ScNaCs$_{2}$H$_{6}$ (Fm$\bar{3}$m) by PBEsol → lowest zone-centre optic mode frequency (negative when imaginary) 70.55 cm-1, average electronic part of the relative permittivity 3.754, zero-frequency electronic refractive index (directional average) 1.938, refractive index difference n$_{e}$ − n$_{o}$ 0.000
Ir$_{2}$PtSi$_{4}$ (R$\bar{3}$m), at a pressure of 3 GPa by MACE-MPA-0 (machine-learned potential) → lowest zone-centre optic mode frequency (negative when imaginary) 62.98 cm-1
ordered HfS0.5Se0.5Te (P3m1, no. 156) by r2SCAN+rVV10 → lowest zone-centre optic mode frequency (negative when imaginary) 20.08 cm-1
Sn$_{2}$Au (Pnnm), +4.5% isotropic strain within the (010) plane by PBEsol → lowest zone-centre optic mode frequency (negative when imaginary) 35.85 cm-1
MgV$_{4}$C$_{2}$Sb (P$\bar{6}$m2) by SevenNet-0 (machine-learned potential) → lowest zone-centre optic mode frequency (negative when imaginary) 54.73 cm-1
HfBi$_{2}$SrO$_{6}$ (R3), at a pressure of 4 GPa by PBEsol → lowest zone-centre optic mode frequency (negative when imaginary) 88.60 cm-1, average electronic part of the relative permittivity 5.765, zero-frequency electronic refractive index (directional average) 2.401, refractive index difference n$_{e}$ − n$_{o}$ -0.092
Al$_{3}$BP$_{3}$As (Pmm2) by PBEsol → lowest zone-centre optic mode frequency (negative when imaginary) 58.14 cm-1
CdSiP$_{2}$ (cadmium silicon diphosphide) (Pna2$_{1}$) by r2SCAN → lowest zone-centre optic mode frequency (negative when imaginary) 59.38 cm-1
La$_{4}$SiSeS$_{2}$ (P2/m) by PET-OMat-S (machine-learned potential) → lowest zone-centre optic mode frequency (negative when imaginary) 81.11 cm-1
PbSe$_{2}$ (lead diselenide) (I4/mcm) by PBEsol → lowest zone-centre optic mode frequency (negative when imaginary) -47.95 cm-1
AgAu$_{4}$Ni (P4/mmm), shear strain of +4.5% between the [100] and [001] directions by MACE-MPA-0 (machine-learned potential) → lowest zone-centre optic mode frequency (negative when imaginary) 38.91 cm-1
Sn6Si3Ge (R3m), at 3 GPa by PBEsol → lowest zone-centre optic mode frequency (negative when imaginary) 25.83 cm-1